Simulation summary

MVS predicts that ordered Ga0.625Al0.375Te0.375Se0.625 (P3m1) (at 2 GPa) has a harmonic mean of the directional hole effective masses of 0.476 m₀.
BLYP predicts that TiMnRuAl (F-43m) (uudd state) has a magnetic moment of 0.0 μB per atom.
PET-MAD-S 1.6 (machine-learned potential) predicts that Ir2Rh3Ag (P3m1) (under uniaxial strain of +1.5% in the [0001] direction) has an average volume per atom of 15 Å3/atom.
HSE06 hybrid DFT gives Sr2AuSn (Amm2) (constrained to the Sr2AuAl lattice) an electronic density of states near the Fermi level (within about 0.2 eV) of 0.637 states/eV per atom, a Fermi velocity averaged over the Fermi surface of 4.117 10⁵ m/s, a G_VRH of 9.25 GPa, a VRH Young's modulus of 25.70 GPa, a polycrystalline Poisson's ratio ν (Hill average) of 0.390 and a longitudinal acoustic velocity (polycrystalline average) of 2.846 km/s.
LDA (VWN) predicts that Nb2V3Mo (R-3m) (under biaxial strain of -2% in the (0001) plane) (remark: doubtful: the average over energy may be far from the value at the Fermi level itself, and can even change the other way) has an electronic density of states near the Fermi level (within about 0.2 eV) of 0.777 states/eV per atom.
HSE06 hybrid DFT predicts that WSn2 (Fddd) has an average volume per atom of 21 Å3/atom.
MACE-MPA-0 (machine-learned potential) gives WMo2Ni (P4/mmm) a lowest zone-center optical phonon frequency (negative if imaginary) of 114.1 cm⁻¹.
MACE-MPA-0 (machine-learned potential) gives In4AlP4Sb (R3m) (-1% uniaxial strain along [0001]) an average volume per atom of 27 Å3/atom.